Computed values

formula, space group, method, remark, result
TbSnGe, "Cmcm, #63", r²SCAN, -, V/N 23.9 Å³/atom
MgTi2Pt9, "P4/mmm, #123", r²SCAN, "metallic, and in good metals electrons carry most of the heat", bulk/shear modulus ratio 2.21; longitudinal wave velocity 4.71 km s⁻¹; transverse elastic wave velocity v_t 2.50 km s⁻¹; v_m 2.80 km s⁻¹; Debye temp. 337 K; minimum lattice thermal conductivity 0.89 W/m-K
ordered Ni2Ge0.5Si0.5, "Pnma, #62", r²SCAN, -, formation energy per atom -0.40 eV per atom
TlMnGe2Br8, "P-1, #2", r2SCAN+U+rVV10, -, V/N 30.5 Å³/atom
YbMnGe, "Pnma, #62", r²SCAN, -, net magnetization 0.00 μB per atom
Pd3Si, I-4, r²SCAN, -, ε_2 at 0.5 eV excluding the intraband (Drude) term 94; ε_2 at 0.75 eV excluding the intraband (Drude) term 46; ε_2 at 1 eV excluding the intraband (Drude) term 32; ε_2 at 1.25 eV excluding the intraband (Drude) term 29; ε_2 at 1.5 eV excluding the intraband (Drude) term 25; ε_2 at 2 eV excluding the intraband (Drude) term 16
Ba3ZnTe2O9, P-3m1, r²SCAN, -, G-modulus 57.5 GPa; elastic modulus (E) 150 GPa; Poisson's ratio 0.30; ρ 6.75 g/cm3; hydrostatic bulk modulus 128 GPa; universal elastic anisotropy (A_U) 0.78
Ag2SnSbS4, "Pmn21, #31", r2SCAN+rVV10, -, density of states at the Fermi level 0.43 per eV per atom